Computed values

| Formula | Space group | System | Method | Remark | Result |
|---|---|---|---|---|---|
| bulk solid ScF3 | Pm-3m | etch reaction ScF3(s) + CH4(g) → ScF2(CH3)(g) + HF(g) | ωB97M-V//r2SCAN+rVV10 | only r2SCAN+rVV10 has a lab check's verdict | overall reaction energy per removed atom 6.35 eV |
| low-density non-crystalline InGaZnO4 (mass density 5.53 g/cm³) | - | Ga atom (neighbours O at 1.79, 1.85, 1.86 and 1.88 Å; nearest metal Ga at 2.99 Å; 2.33 Å from the defect) at interstitial H (charge +1; as a hydroxyl; nearest metals Ga at 2.3 Å, Zn at 2.6 Å, Zn at 2.7 Å, Ga at 2.9 Å and In at 3.1 Å) | HSE06 ΔSCF on r2SCAN geometries | not checked against measurements; a learned potential made the glass; without the cell's charged background, about 0.2 eV higher per unit of positive charge | Ga 2p core-level binding energy shift relative to the Ga average in the defect-free film 0.64 eV |
| amorphous In-Zn oxide (In:Zn = 1:2) | - | O atom (bonded to 2 In and 2 Zn; 3.67 Å from the defect) at interstitial H (charge +1; as a hydroxyl; nearest metals Zn at 2.5 Å, In at 2.5 Å, In at 2.7 Å, In at 2.7 Å and In at 2.8 Å) | DFT (r2SCAN) | such values missed their lab check; a learned potential made the glass | C_Q(¹⁷O) 2.89 MHz; electric-field-gradient (EFG) asymmetry η 0.41 |
| surface reaction Ti(N(CH3)2)2Cl2(ads) + Al(C2H5)2(ads) → Ti(N(CH3)2)2Cl(ads) + Al(C2H5)2Cl(ads) on aluminum-terminated Al3Ti(110) | - | - | RPBE//rev-vdW-DF2 | - | energy barrier measured from the isolated adsorbed reactants 0.74 eV |